- film of MoB (001) on CuTe (001): r2SCAN+rVV10 work of separation W_sep 1.03 J/m^2, shortest distance across the interface 2.83 angstrom, work function difference (MoB minus CuTe) -0.0220 eV
- Fd-3m YRh2(110) on Ama2 Sr2GeSe4(100): r2SCAN+rVV10 shortest distance across the interface 2.37 angstrom, dipole potential step across the interface -0.0504 eV
- LaOF (001)/AlSb (100) stack: r2SCAN+rVV10 with HSE06 band edges VBO (LaOF − AlSb) -3.28 eV, CBO (LaOF − AlSb) 1.56 eV
- film of Ti₂AlN (0001) on orthorhombic BiVO₄ (001): r2SCAN+rVV10 with HSE06 band edges (remark: this method failed a lab check: a barrier's change between two metals on one substrate) φ_Bn 0.570 eV, φ_Bp 2.98 eV
- Zn0.0625Cd0.9375Te/In0.5Al0.5Sb on Zn0.0625Cd0.9375Te(110): HSE06 + SOC VBO (Zn₀.₀₆₂₅Cd₀.₉₃₇₅Te − In₀.₅Al₀.₅Sb) -0.632 eV, calculated band gap of Zn₀.₀₆₂₅Cd₀.₉₃₇₅Te 1.29 eV, calculated band gap of In₀.₅Al₀.₅Sb 0.601 eV
- Ni (111)/ZnWO₄ (010): r2SCAN+rVV10 with HSE06 band edges φ_Bn 0.630 eV
- film of Ti₂N (210) on SrGeTeO₆ (112̄0): r2SCAN+rVV10 (remark: this method failed a lab check: work of separation) work of separation W_sep 5.06 J/m^2
- Pt (111)/Li₂O (111): r2SCAN+rVV10 vertical distance across the interface 2.44 angstrom